| Formula | System | Method | Result |
|---|---|---|---|
| hexagonal lanthanum oxide | Co_La, S = 5/2 center, net charge +1, symmetry ~C3v | DD-PBE0 on HSE06 geometries | integrated spin density summed over all Co sites 3.22 electrons; integrated spin density summed over all La sites 0.02 electrons; integrated spin density summed over all O sites 1.76 electrons |
| m-zirconia | Co_Zr, q = 0, S = 5/2, approximately C1 symmetry | HSE06 | integrated spin density summed over all Co sites 3.20 electrons; integrated spin density summed over all O sites 1.80 electrons; integrated spin density summed over all Zr sites 0.00 electrons |